Computed values

compound; symmetry; method; remark; result
TiO; P-62m; RPBE//rev-vdW-DF2; not checked against measurements; "Gibbs free energy of formation at 200 °C from solid Ti and O2 gas at 1 bar (harmonic approximation) -2.089 eV per atom; Gibbs free energy of formation at 300 °C from solid Ti and O2 gas at 1 bar (harmonic approximation) -2.036 eV per atom; Gibbs free energy of formation at 400 °C from solid Ti and O2 gas at 1 bar (harmonic approximation) -1.983 eV per atom"
NiF3; R-3; optB88-vdW//rev-vdW-DF2; "not checked against measurements; open d shells are described poorly without a U"; "Gibbs free energy of formation at 200 °C from solid Ni and F2 gas at 1 bar (harmonic approximation) -1.439 eV per atom; Gibbs free energy of formation at 300 °C from solid Ni and F2 gas at 1 bar (harmonic approximation) -1.377 eV per atom; Gibbs free energy of formation at 400 °C from solid Ni and F2 gas at 1 bar (harmonic approximation) -1.315 eV per atom"
Ta2O5 (ditantalum pentoxide); C2/m; optB88-vdW//rev-vdW-DF2; "not checked against measurements; has imaginary modes"; "Gibbs free energy of formation at 200 °C from solid Ta and O2 gas at 1 bar (harmonic approximation) -2.748 eV per atom; Gibbs free energy of formation at 300 °C from solid Ta and O2 gas at 1 bar (harmonic approximation) -2.684 eV per atom; Gibbs free energy of formation at 400 °C from solid Ta and O2 gas at 1 bar (harmonic approximation) -2.621 eV per atom"
sigma-AlTa2; P42/mnm; optB88-vdW//rev-vdW-DF2; not checked against measurements; "harmonic-level free energy change on formation from the elements at 200 °C -0.208 eV per atom; harmonic-level free energy change on formation from the elements at 300 °C -0.203 eV per atom; harmonic-level free energy change on formation from the elements at 400 °C -0.198 eV per atom"